DFT results

Formula	Case	Theory	Remark	Result
CH3C(C)C(C)CH2* → CH2C(C)C(C)CH2* + H* on Ru(0001)	-	harmonic transition-state theory on RPBE//rev-vdW-DF2	-	log10 of the forward rate constant in s⁻¹ (200 °C) 2.4; log10 of the forward rate constant in s⁻¹ (300 °C) 4.2; log10 of the forward rate constant in s⁻¹ (400 °C) 5.5; log10 of the backward rate constant in s⁻¹ (300 °C, per site at unit coverages) 5.8
reaction Rh(acac)(CO)2* + O* → Rh(CO)2* + CH3C(O)2CHC(CH3)O* on Rh(211)	acac: acetylacetonate	harmonic transition-state theory on rev-vdW-DF2	this method missed its lab check on barriers	log10 of the forward rate constant in s⁻¹ (200 °C, per site at unit coverages) -9.5; log10 of the forward rate constant in s⁻¹ (300 °C, per site at unit coverages) -5.9; log10 of the forward rate constant in s⁻¹ (400 °C, per site at unit coverages) -3.3; log10 of the backward rate constant in s⁻¹ (300 °C, per site at unit coverages) 1.0
RhCl3* + AlI2* → AlClI2* + RhCl2* on RhAl(110) (Al/Rh termination)	-	harmonic transition-state theory on rev-vdW-DF2	this method missed its lab check on barriers; a pose with a barely broken bond is lower; close to its periodic image, so may depend on the cell's size	log10 of the forward rate constant in s⁻¹ (200 °C, per site at unit coverages) 9.1; log10 of the forward rate constant in s⁻¹ (300 °C, per site at unit coverages) 9.7; log10 of the forward rate constant in s⁻¹ (400 °C, per site at unit coverages) 10.1; log10 of the backward rate constant in s⁻¹ (300 °C, per site at unit coverages) 1.4
the reaction NH2* → NH* + H* on Al-terminated Al3Ta(110)	-	harmonic transition-state theory on RPBE//rev-vdW-DF2	-	log10 of the forward rate constant in s⁻¹ (200 °C) -1.3; log10 of the forward rate constant in s⁻¹ (300 °C) 1.2; log10 of the forward rate constant in s⁻¹ (400 °C) 3.0; log10 of the backward rate constant in s⁻¹ (300 °C, per site at unit coverages) 5.0
the reaction WOBr2* → WOBr* + Br* on W(110)	-	harmonic transition-state theory on optB88-vdW//rev-vdW-DF2	the same calculation in rev-vdW-DF2 missed its lab check on barriers; an earlier saddle may be higher	log10 of the forward rate constant in s⁻¹ (200 °C) 13.0; log10 of the forward rate constant in s⁻¹ (300 °C) 12.9; log10 of the forward rate constant in s⁻¹ (400 °C) 12.8; log10 of the backward rate constant in s⁻¹ (300 °C, per site at unit coverages) 4.3
MoO2(NH3)Cl* → MoO2(NH3)* + Cl* on the Mo/N-terminated β-Mo2N(001) surface	-	harmonic transition-state theory on optB88-vdW//rev-vdW-DF2	the same calculation in rev-vdW-DF2 missed its lab check on barriers; the barrier may be too low, as DFT didn't follow the whole path	log10 of the forward rate constant in s⁻¹ (200 °C) 8.2; log10 of the forward rate constant in s⁻¹ (300 °C) 9.0; log10 of the forward rate constant in s⁻¹ (400 °C) 9.6; log10 of the backward rate constant in s⁻¹ (300 °C, per site at unit coverages) 5.8
reaction Al(acac)(CH3)* → Al(acac)* + CH3* on Al-terminated θ-CuAl2(001)	acac: acetylacetonate	harmonic transition-state theory on optB88-vdW//rev-vdW-DF2	the same calculation in rev-vdW-DF2 missed its lab check on barriers	log10 of the forward rate constant in s⁻¹ (200 °C) -2.4; log10 of the forward rate constant in s⁻¹ (300 °C) 0.5; log10 of the forward rate constant in s⁻¹ (400 °C) 2.5
dissociation of adsorbed Si2H6 into 2 adsorbed SiH3 on Mo(110) at a Cl precoverage of 8.9 nm⁻²	supercell area of 1.12 nm²	harmonic transition-state theory on RPBE//rev-vdW-DF2	an adsorbed state may be short-lived; the layer rearranges into a higher form than its reference, and a lower one may exist; only an estimate, as no saddle converged; the reactant is unbound in this method, so this means little	log10 of the forward rate constant in s⁻¹ (200 °C) -16.2; log10 of the forward rate constant in s⁻¹ (300 °C) -11.6; log10 of the forward rate constant in s⁻¹ (400 °C) -8.4
Ni–F bond scission of NiF* to Ni* + F* over the Si termination of NiSi2(111)	-	harmonic transition-state theory on rev-vdW-DF2	this method missed its lab check on barriers; the saddle is mainly another motion than the bond's breaking	log10 of the forward rate constant in s⁻¹ (200 °C) 12.0; log10 of the forward rate constant in s⁻¹ (300 °C) 12.0; log10 of the forward rate constant in s⁻¹ (400 °C) 12.0; log10 of the backward rate constant in s⁻¹ (300 °C, per site at unit coverages) -1.0
the reaction CH3C(CH2)OH* → CH3C(CH)OH* + H* on Cu(111)	-	harmonic transition-state theory on optB88-vdW//rev-vdW-DF2	the same calculation in rev-vdW-DF2 missed its lab check on barriers	log10 of the forward rate constant in s⁻¹ (200 °C) -0.6; log10 of the forward rate constant in s⁻¹ (300 °C) 1.7; log10 of the forward rate constant in s⁻¹ (400 °C) 3.4; log10 of the backward rate constant in s⁻¹ (300 °C, per site at unit coverages) 6.0; log10 of the reaction probability per collision from the gas (300 °C) -9.0
the reaction Ti(N(CH3)2)2CpN* + H* → Ti(N(CH3)2)CpN* + HN(CH3)2* on N/Ti-terminated TiN(100)	-	harmonic transition-state theory on optB88-vdW//rev-vdW-DF2	the same calculation in rev-vdW-DF2 missed its lab check on barriers	log10 of the forward rate constant in s⁻¹ (200 °C, per site at unit coverages) 2.2; log10 of the forward rate constant in s⁻¹ (300 °C, per site at unit coverages) 4.1; log10 of the forward rate constant in s⁻¹ (400 °C, per site at unit coverages) 5.5; log10 of the backward rate constant in s⁻¹ (300 °C, per site at unit coverages) -4.1
SiF(CH3)3* → Si(CH3)3* + F* on Ir(111)	-	harmonic transition-state theory on RPBE//rev-vdW-DF2	the reactant is unbound in this method, so this means little	log10 of the forward rate constant in s⁻¹ (200 °C) -5.9; log10 of the forward rate constant in s⁻¹ (300 °C) -2.8; log10 of the forward rate constant in s⁻¹ (400 °C) -0.6
reaction Co(acac)2* → Co(acac)* + acac* on Al/Co-terminated CoAl(110) precovered with 5.0 CH3 per nm²	1.6 nm² cell, acac: acetylacetonate	harmonic transition-state theory on RPBE//rev-vdW-DF2	may include the slab's own magnetism; the layer rearranges into a higher form than its reference, and a lower one may exist; getting through the layer probably has a higher barrier; only an estimate, as no saddle converged; may be too fast, as any rise to the separated fragments isn't counted; the reactant is unbound in this method, so this means little	log10 of the forward rate constant in s⁻¹ (200 °C) -1.8; log10 of the forward rate constant in s⁻¹ (300 °C) 0.6; log10 of the forward rate constant in s⁻¹ (400 °C) 2.3
reaction Co(Cp)* → Co(cyclo[CCHCHCHCH])* + H* on Si-terminated CoSi2(111)	-	harmonic transition-state theory on r²SCAN+rVV10//rev-vdW-DF2	the same calculation in rev-vdW-DF2 missed its lab check on barriers	log10 of the forward rate constant in s⁻¹ (200 °C) -6.1; log10 of the forward rate constant in s⁻¹ (300 °C) -2.8; log10 of the forward rate constant in s⁻¹ (400 °C) -0.5; log10 of the backward rate constant in s⁻¹ (300 °C, per site at unit coverages) 0.6
the reaction SiI2N(CH3)2* → SiIN(CH3)2* + I* on Si-terminated Mo3Si(110)	-	harmonic transition-state theory on r²SCAN+rVV10//rev-vdW-DF2	the same calculation in rev-vdW-DF2 missed its lab check on barriers; the saddle has no imaginary mode on a rigid slab	log10 of the forward rate constant in s⁻¹ (200 °C) 10.7; log10 of the forward rate constant in s⁻¹ (300 °C) 11.0; log10 of the forward rate constant in s⁻¹ (400 °C) 11.1; log10 of the backward rate constant in s⁻¹ (300 °C, per site at unit coverages) 11.4
cyclo[CH(SiCl2)CHCHCHCH]* → cyclo[CH(SiCl)CHCHCHCH]* + Cl* on Si-terminated PtSi(011) (b < a < c)	-	harmonic transition-state theory on rev-vdW-DF2	this method missed its lab check on barriers	log10 of the forward rate constant in s⁻¹ (200 °C) 8.1; log10 of the forward rate constant in s⁻¹ (300 °C) 9.0; log10 of the forward rate constant in s⁻¹ (400 °C) 9.6; log10 of the backward rate constant in s⁻¹ (300 °C, per site at unit coverages) 6.7
cleavage of hydrogen from surface-bound CH2NH, with CHNH and H both staying adsorbed, on TaSi2(10-12) terminated by silicon	-	harmonic transition-state theory on r²SCAN+rVV10//rev-vdW-DF2	the same calculation in rev-vdW-DF2 missed its lab check on barriers; the surface itself rearranges	log10 of the forward rate constant in s⁻¹ (200 °C) 5.2; log10 of the forward rate constant in s⁻¹ (300 °C) 6.5; log10 of the forward rate constant in s⁻¹ (400 °C) 7.5
reaction W((CH3)3CN)2(N(CH3)2)* → W((CH3)3CN)2* + N(CH3)2* on Si-terminated tetragonal WSi2(112)	-	harmonic transition-state theory on RPBE//rev-vdW-DF2	the barrier may be too low, as DFT didn't follow the whole path	log10 of the forward rate constant in s⁻¹ (200 °C) 12.4; log10 of the forward rate constant in s⁻¹ (300 °C) 12.6; log10 of the forward rate constant in s⁻¹ (400 °C) 12.8; log10 of the backward rate constant in s⁻¹ (300 °C, per site at unit coverages) 1.6
the reaction Ti(CH3)* → Ti(CH2)* + H* on Al-terminated Al3Ti(110)	-	harmonic transition-state theory on RPBE//rev-vdW-DF2	the barrier may be too low, as DFT didn't follow the whole path	log10 of the forward rate constant in s⁻¹ (200 °C) 4.8; log10 of the forward rate constant in s⁻¹ (300 °C) 6.1; log10 of the forward rate constant in s⁻¹ (400 °C) 7.1
SiBr2I* decomposition to SiBr2* + I* on the Si termination of C49-TiSi2(021) in the a < c < b cell setting	-	harmonic transition-state theory on r²SCAN+rVV10//rev-vdW-DF2	the same calculation in rev-vdW-DF2 missed its lab check on barriers; the surface itself rearranges; a bond is so stretched that an adsorbate may be little more than its pieces; a lower path, on which other bonds change too, may exist; the barrier may be far too high, as the path may not begin at the reactant's lowest pose	log10 of the forward rate constant in s⁻¹ (200 °C) 9.4; log10 of the forward rate constant in s⁻¹ (300 °C) 10.0; log10 of the forward rate constant in s⁻¹ (400 °C) 10.5
the reaction CH2CHCH* → CHCHCH* + H* on Ni(111)	-	harmonic transition-state theory on RPBE//rev-vdW-DF2	-	log10 of the forward rate constant in s⁻¹ (200 °C) 8.9; log10 of the forward rate constant in s⁻¹ (300 °C) 9.6; log10 of the forward rate constant in s⁻¹ (400 °C) 10.2; log10 of the backward rate constant in s⁻¹ (300 °C, per site at unit coverages) 8.4
the reaction CH3NCCH* → CH3N* + CHC* on Al-terminated RuAl(100)	-	harmonic transition-state theory on rev-vdW-DF2	this method missed its lab check on barriers	log10 of the forward rate constant in s⁻¹ (200 °C) 1.3; log10 of the forward rate constant in s⁻¹ (300 °C) 3.5; log10 of the forward rate constant in s⁻¹ (400 °C) 5.0; log10 of the backward rate constant in s⁻¹ (300 °C, per site at unit coverages) 8.0
the reaction CH2NH* → CHNH* + H* on Co(0001)	-	harmonic transition-state theory on rev-vdW-DF2	this method missed its lab check on barriers	log10 of the forward rate constant in s⁻¹ (200 °C) 11.6; log10 of the forward rate constant in s⁻¹ (300 °C) 11.9; log10 of the forward rate constant in s⁻¹ (400 °C) 12.1; log10 of the backward rate constant in s⁻¹ (300 °C, per site at unit coverages) 8.1; log10 of the reaction probability per collision from the gas (300 °C) 0.0
the reaction Hf(NH)Cl4* → HfCl4* + NH* on Hf/N-terminated HfN(100)	-	harmonic transition-state theory on rev-vdW-DF2	this method missed its lab check on barriers; the program warned about an electronic state; the barrier may be too low, as DFT didn't follow the whole path	log10 of the forward rate constant in s⁻¹ (200 °C) -8.8; log10 of the forward rate constant in s⁻¹ (300 °C) -5.1; log10 of the forward rate constant in s⁻¹ (400 °C) -2.5; log10 of the backward rate constant in s⁻¹ (300 °C, per site at unit coverages) 3.8
the reaction CH3NH2* → CH3NH* + H* on Si-terminated hexagonal MoSi2(10-11)	-	harmonic transition-state theory on rev-vdW-DF2	this method missed its lab check on barriers	log10 of the forward rate constant in s⁻¹ (200 °C) 5.1; log10 of the forward rate constant in s⁻¹ (300 °C) 6.5; log10 of the forward rate constant in s⁻¹ (400 °C) 7.5; log10 of the backward rate constant in s⁻¹ (300 °C, per site at unit coverages) 1.1; log10 of the reaction probability per collision from the gas (300 °C) -0.3
splitting of SiClN(CH3)2* into N(CH3)2* + SiCl* on the mixed cobalt/silicon-terminated CoSi(100) surface	-	harmonic transition-state theory on RPBE//rev-vdW-DF2	-	log10 of the forward rate constant in s⁻¹ (200 °C) 2.5; log10 of the forward rate constant in s⁻¹ (300 °C) 4.4; log10 of the forward rate constant in s⁻¹ (400 °C) 5.8; log10 of the backward rate constant in s⁻¹ (300 °C, per site at unit coverages) 5.4
SiCl2F2* → SiCl2F* + F* step on the Ni-terminated δ-Ni2Si(100) slab (axes b < a < c)	-	harmonic transition-state theory on r²SCAN+rVV10//rev-vdW-DF2	the same calculation in rev-vdW-DF2 missed its lab check on barriers; the path may rise further; only an estimate, as no saddle converged; further bonds break past the saddle	log10 of the forward rate constant in s⁻¹ (200 °C) 11.4; log10 of the forward rate constant in s⁻¹ (300 °C) 11.5; log10 of the forward rate constant in s⁻¹ (400 °C) 11.5; log10 of the backward rate constant in s⁻¹ (300 °C, per site at unit coverages) 10.4; log10 of the reaction probability per collision from the gas (300 °C) 0.0
reaction of adsorbed Al(CH3CH(CH2)CH3) with adsorbed H to form adsorbed Al and adsorbed CH3CH(CH3)CH3 on the Al/Ir-terminated IrAl(110) surface	-	harmonic transition-state theory on optB88-vdW//rev-vdW-DF2	the same calculation in rev-vdW-DF2 missed its lab check on barriers	log10 of the forward rate constant in s⁻¹ (200 °C, per site at unit coverages) -7.4; log10 of the forward rate constant in s⁻¹ (300 °C, per site at unit coverages) -3.9; log10 of the forward rate constant in s⁻¹ (400 °C, per site at unit coverages) -1.5; log10 of the backward rate constant in s⁻¹ (300 °C, per site at unit coverages) 2.2
the reaction Pt(MeCp)(CH3)3* → Pt(MeCp)(CH2)(CH3)2* + H* on Pt(111)	-	harmonic transition-state theory on r²SCAN+rVV10//rev-vdW-DF2	the same calculation in rev-vdW-DF2 missed its lab check on barriers	log10 of the forward rate constant in s⁻¹ (200 °C) 3.3; log10 of the forward rate constant in s⁻¹ (300 °C) 4.9; log10 of the forward rate constant in s⁻¹ (400 °C) 6.1; log10 of the backward rate constant in s⁻¹ (300 °C, per site at unit coverages) -10.3; log10 of the reaction probability per collision from the gas (300 °C) 0.0
reaction PH* → H* + P* on Ni/Si-terminated NiSi(010) (axes b < a < c)	-	harmonic transition-state theory on RPBE//rev-vdW-DF2	-	log10 of the forward rate constant in s⁻¹ (200 °C) 11.8; log10 of the forward rate constant in s⁻¹ (300 °C) 12.0; log10 of the forward rate constant in s⁻¹ (400 °C) 12.2; log10 of the backward rate constant in s⁻¹ (300 °C, per site at unit coverages) 8.4
reaction H2* → 2 H* on Al/Sc-terminated Al3Sc(111) precovered with 13.8 Al per nm²	supercell area of 1.16 nm²	harmonic transition-state theory on RPBE//rev-vdW-DF2	only an estimate, as no saddle converged	log10 of the forward rate constant in s⁻¹ (200 °C) 1.2; log10 of the forward rate constant in s⁻¹ (300 °C) 2.6; log10 of the forward rate constant in s⁻¹ (400 °C) 3.6; log10 of the backward rate constant in s⁻¹ (300 °C, per site at unit coverages) 8.5; log10 of the reaction probability per collision from the gas (300 °C) -8.8
scission of Al(CH3)3Cl* into Al(CH3)3* and Cl* on γ-TiAl(110) terminated by Al	-	harmonic transition-state theory on RPBE//rev-vdW-DF2	only an estimate, as no saddle converged	log10 of the forward rate constant in s⁻¹ (200 °C) 7.4; log10 of the forward rate constant in s⁻¹ (300 °C) 8.3; log10 of the forward rate constant in s⁻¹ (400 °C) 9.0; log10 of the backward rate constant in s⁻¹ (300 °C, per site at unit coverages) 8.9